## SrIn2Ag (P4/mmm)
AM05 results
D(E) averaged from about 0.4 eV below to about 0.4 eV above E_F: 0.381 states/eV per atom

## (111)-oriented Ag surface (Fm-3m), 16.8 Å thick layer
DFT (LDA) results
work function φ: 4.90 eV
lab value: work function 4.6 eV (single crystal, (111) face, UPS secondary electron cutoff)

## ordered AlP0.5As0.5 (P3m1), Te-for-P substitution (Te(P)), (0001)-oriented, in-plane biaxial strain of +1.2%, 1 of 9 sites doped
PET-OMat-S (machine-learned potential) results
substitution energy: 0.83 eV

## (111)-oriented L12-ordered Fe3Pt surface, 6.4 Å thick layer
DFT-PBEsol results
D(E) averaged from about 0.2 eV below to about 0.2 eV above E_F: 1.298 states/eV per atom
max. atomic spin moment m_s: 2.798 μ_B

## (11-20)-oriented HfMoC surface (P3m1), 6.3 Å thick layer
DFT-PBEsol results
work function φ: 3.43 eV

## Ba3SrPb4 (Cm)
DFT-r2SCAN results
remark: doubtful: it includes the strain energy of another functional's geometry
ΔH_f: -0.75 eV per atom

## (100)-oriented MoAs2 surface (C2/m), 7.9 Å thick layer
MACE-MPA-0 (machine-learned potential) results
specific surface energy: 1.37 J/m^2

## In (Cmce), (001) surface, 12.6 Å film
DFT-PBE results
work function φ: 3.94 eV
lab value: In (tetragonal, In type, I4/mmm): work function 4.08 eV

## Ga6AsN5 (P31m)
PW91 results
excess enthalpy over a mechanical mixture of P63mc GaN and P63mc GaAs: 137.5 meV/atom

## Zr3NbC4 (R-3m), neutral C-site vacancy (V(C)) (next to 3 Nb and 3 Zr), 32-site supercell, all Δμ = 0 relative to the elemental phases
DFT-PBEsol results
remark: doubtful: it includes the strain energy of another functional's geometry
energy of formation: 1.01 eV

## (11-20)-oriented ScAuGe surface (P63mc), 6.5 Å thick layer
WC results
theoretical bandgap: 0.00 eV

## anatase TiO2, +0.75% biaxial strain in the (001) plane
AM05 results
theoretical largest energy gap near the Fermi level: 2.051 eV
theoretical electronic gap between occupied and empty levels: 2.051 eV
lab value: unstrained TiO2 (anatase, I41/amd): band gap 3.2 eV (bulk value)

## Ga2NP (R3m), neutral Li interstitial (Li(i)), 28-site supercell, all Δμ = 0 relative to the elemental phases
optB88-vdW results
remark: doubtful: it includes the strain energy of another functional's geometry
energy of formation: 0.52 eV

## MoCr2Si6 (C222), V substituting for Mo, 1 in 4
PW91 results
remark: doubtful: it includes the strain energy of another functional's geometry
substitution energy: -0.20 eV

## (11-20)-oriented PtNi2CuAl6 surface (P3m1), 8.2 Å thick layer
DFT-r2SCAN results
mean nearest-neighbour distance: 2.419 Å
slab thickness between the outermost nuclei: 6.444 Å
minimum nearest-neighbour distance: 2.377 Å

## Co2FeAl (P4/mmm)
EAM (force field) results
elastic modulus C44: 93.14 GPa

## ordered Ta0.5Nb0.5C (P-6m2), W-for-Nb substitution (W(Nb)), 1 out of 8
MACE-MPA-0 (machine-learned potential) results
substitution energy: 0.82 eV

## Cd2P3I (C2/c), (001) surface, 7.4 Å film
DFT-PBEsol results
remark: doubtful: a missing or small moment may come from starting with too little spin, or none
conduction band minimum below the vacuum level: 4.53 eV

## Ga5P4As (Imm2), (100) surface, 5.9 Å film
HSE06@PBE results
theoretical E_g^dir: 1.318 eV
lab value: GaP0.8As0.2 (alloy, F-43m): smallest direct gap 2.44 eV (polycrystal, 1e+17 carriers per cm³, 300 K, electroreflectance)

## NbMoN2 (Pmm2), Sb-for-Mo substitution (Sb(Mo)), dopant: Sb, 25%
DFT-PBEsol results
D(E) averaged from about 0.4 eV below to about 0.4 eV above E_F: 0.397 states/eV per atom

## SiGe (C2/c), (001) surface, 13.9 Å film, hydrogen-capped
DFT-PBEsol results
conduction band minimum below the vacuum level: 3.82 eV

## NaAlSi (Cmme), neutral Na interstitial (Na(i)), (110)-oriented, in-plane biaxial strain of -1%, supercell size 24 atoms
revTPSS results
D(E) averaged from about 0.4 eV below to about 0.4 eV above E_F: 0.161 states/eV per atom

## NaBiO2 (P21/m), (001) surface, 19.4 Å film
HSEsol results
remark: doubtful: the cells may differ in a second way, such as a distortion that only some of them made, so their differences needn't come from the stated change
conduction band minimum below the vacuum level: 1.94 eV

## (100)-oriented orthorhombic ZnGeN2 surface (Pna21), 5.4 Å thick layer
PET-OMAD-S (machine-learned potential) results
specific surface energy: 1.55 J/m^2

## ordered Sn0.25Ge0.75C (Pm), Ga-for-Ge substitution (Ga(Ge)) (site 1 of 3), 1 out of 12
PBE+D3(BJ) results
remark: doubtful: it includes the strain energy of another functional's geometry
substitution energy: -0.31 eV

## (10-10)-oriented hcp Ni surface (P63/mmc), 17.2 Å thick layer
DFT-r2SCAN results
remark: doubtful: it includes the strain energy of another functional's geometry
specific surface energy: 2.14 J/m^2
lab value: Ni (Fm-3m): mean surface energy 2.28 J/m²

## RuCuAl4 (P4/mmm), (101) surface, 6.7 Å film
DFT-PBEsol results
mean nearest-neighbour distance: 2.436 Å
slab thickness between the outermost nuclei: 4.562 Å
minimum nearest-neighbour distance: 2.406 Å

## (001)-oriented LuTaO4 surface (P2/c), 7.9 Å thick layer
DFT-PBE results
ionization potential (IP): 6.28 eV

## FeB-type YNi
DFT-r2SCAN results
remark: doubtful: the k-mesh, or the interpolation on it, may be too coarse
D(E) averaged from about 0.2 eV below to about 0.2 eV above E_F: 0.694 states/eV per atom

## ordered In0.5Ga0.5N (P-4m2)
GFN1-xTB (tight binding) results
bulk modulus: 87 GPa

## ordered Hf0.5Zr0.5SeTe (Pm), free-standing 2D crystal, 2 ML
rev-vdW-DF2 results
remark: doubtful
work function φ: 5.11 eV

## TaNbO5 (Pm), Mo-for-Nb substitution (Mo(Nb)), 1 out of 4
AM05 results
remark: doubtful: it includes the strain energy of another functional's geometry
substitution energy: 2.41 eV